Calculations on the reaction Al(CH3)3F* + MoF5* → Al(CH3)2F* + Mo(CH3)F5* on Mo(321) with rev-vdW-DF2 (remark: this method missed its lab check; a bond is so stretched that an adsorbate may be little more than its pieces; the barrier may be far too high, as the path may not begin at the reactant's lowest pose; only an estimate, as no saddle converged) yield an E$_{TS}$ − E$_{IS}$, with the reactants adsorbed separately as the initial state of 1.17 eV. Calculations on the reaction Al(N(CH3)2)3* + TiCpCl3* → Al(N(CH3)2)3Cl* + TiCpCl2* on Al-terminated γ-TiAl(110) with RPBE//rev-vdW-DF2 (remark: may include the slab's own magnetism; close to its periodic image, so may depend on the cell's size) yield an E$_{TS}$ − E$_{IS}$, with the reactants adsorbed separately as the initial state of 1.45 eV. With rev-vdW-DF2, we obtain for the reaction Rh(CH2CHCH2)(CO)2* + O* → Rh(CO)2* + CH2CH(CH2)O* on Rh(211) (remark: this method missed its lab check; a lower path, on which other bonds change too, may exist) an E$_{TS}$ − E$_{IS}$, with the reactants adsorbed separately as the initial state of 2.39 eV. With rev-vdW-DF2, we obtain for CuH* + H* → Cu* + H$_2$* on Cu(111) (remark: this method missed its lab check) an E$_{TS}$ − E$_{IS}$, with the reactants adsorbed separately as the initial state of 0.72 eV. With RPBE//rev-vdW-DF2, we obtain for TiF$_4$(ad) + Al(CH$_3$CH(CH$_2$)CH$_3$)2(ad) → TiF$_3$(ad) + Al(CH$_3$CH(CH$_2$)CH$_3$)2F(ad) on Al$_3$Ti(110) (Al-terminated) (remark: the barrier may be too low, as DFT didn't follow the whole path) an E$_{TS}$ − E$_{IS}$, with the reactants adsorbed separately as the initial state of 1.26 eV. With rev-vdW-DF2, we obtain for the reaction Mo(N(CH3)2)4* + H* → Mo(N(CH3)2)3* + HN(CH3)2* on Mo/N-terminated β-Mo2N(001) (remark: this method missed its lab check; a lower path, on which other bonds change too, may exist) an E$_{TS}$ − E$_{IS}$, with the reactants adsorbed separately as the initial state of 1.22 eV. Calculations on the reaction Ru(PhEt)(chd)* + O* → Ru(cyclo[C(CHCH3)CHCHCHCHCH])(chd)* + OH* on Ru(10-11) (PhEt: ethylbenzene, chd: 1,3-cyclohexadiene) with rev-vdW-DF2 (remark: this method missed its lab check) yield an E$_{TS}$ − E$_{IS}$, with the reactants adsorbed separately as the initial state of 1.62 eV. Calculations on the reaction HCl* + O* → OH* + Cl* on Ni/Si-terminated NiSi(111) precovered with 10.4 O per nm² (1.16 nm² cell) with optB88-vdW//rev-vdW-DF2 (remark: the same calculation in rev-vdW-DF2 missed its lab check on clean surfaces' barriers; the surface itself rearranges; the layer rearranges into a lower form than its reference; the layer has a lower arrangement that the search missed; the layer rearranges into a higher form than its reference, and a lower one may exist; the search may have missed a lower arrangement of the layer; may include a further rebuilding of the surface; the top lies below the separated reactants or products) yield an E$_{TS}$ − E$_{IS}$, with the reactants adsorbed separately as the initial state of -0.33 eV. With optB88-vdW//rev-vdW-DF2, we obtain for the reaction Ir(Cp)* + H* → Ir* + CpH* on Si-terminated IrSi(011) (axes b < a < c) (remark: the same calculation in rev-vdW-DF2 missed its lab check; only an estimate, as no saddle converged) an E$_{TS}$ − E$_{IS}$, with the reactants adsorbed separately as the initial state of 2.20 eV. Calculations on the reaction CH$_2$CHCHCHO* + O* → CH$_2$CHCHCO* + OH* on the Ir(211) surface with rev-vdW-DF2 (remark: this method missed its lab check; a much lower path may exist) yield an E$_{TS}$ − E$_{IS}$, with the reactants adsorbed separately as the initial state of 2.33 eV. Calculations on the reaction RuCl2(CO)3* + SiI3* → RuCl(CO)3* + SiClI3* on Ru/Si-terminated CsCl-type RuSi(110) with rev-vdW-DF2 (remark: this method missed its lab check; further bonds break past the saddle; the top lies below the separated reactants or products) yield an E$_{TS}$ − E$_{IS}$, with the reactants adsorbed separately as the initial state of 0.74 eV. With r2SCAN+rVV10//rev-vdW-DF2, we obtain for the reaction Ni(EtCp)2* + H* → Ni(EtCp)* + EtCpH* on Si-terminated NiSi2(111) (EtCpH: 1-ethylcyclopentadiene) (remark: the same calculation in rev-vdW-DF2 missed its lab check; the path may rise further; only an estimate, as no saddle converged) an E$_{TS}$ − E$_{IS}$, with the reactants adsorbed separately as the initial state of 1.15 eV. With r2SCAN+rVV10//rev-vdW-DF2, we obtain for *MoCl$_5$ + *SiCl$_3$ → *MoCl$_4$ + *SiCl$_4$ on Si-terminated tetragonal-phase MoSi$_2$(112) (remark: the same calculation in rev-vdW-DF2 missed its lab check; a lower path, on which other bonds change too, may exist; further bonds break past the saddle) an E$_{TS}$ − E$_{IS}$, with the reactants adsorbed separately as the initial state of 1.64 eV. Calculations on the surface reaction RhCl(PF3)2(ads) + AlCl3(ads) → Rh(PF3)2(ads) + AlCl4(ads) on Al/Rh-terminated RhAl(110) with rev-vdW-DF2 (remark: this method missed its lab check; only an estimate, as no saddle converged; further bonds break past the saddle) yield an E$_{TS}$ − E$_{IS}$, with the reactants adsorbed separately as the initial state of 0.79 eV. Calculations on the reaction TiI4* + Si* → TiI3* + SiI* on Si-terminated C54-TiSi2(111) precovered with 8.8 Si per nm² (1.36 nm² cell) with rev-vdW-DF2 (remark: this method missed its lab check on clean surfaces' barriers) yield an E$_{TS}$ − E$_{IS}$, with the reactants adsorbed separately as the initial state of 0.34 eV and a transition-state energy relative to that on the clean surface, both referenced to the gas phase of 1.13 eV. Calculations on the step in which adsorbed Al(CH$_3$)$_2$Cl and adsorbed TaCl$_5$ react to give adsorbed Al(CH$_3$)$_2$Cl$_2$ and adsorbed TaCl$_4$ on Al-terminated Al$_3$Ta(110) with rev-vdW-DF2 (remark: this method missed its lab check; further bonds break past the saddle) yield an E$_{TS}$ − E$_{IS}$, with the reactants adsorbed separately as the initial state of 0.49 eV.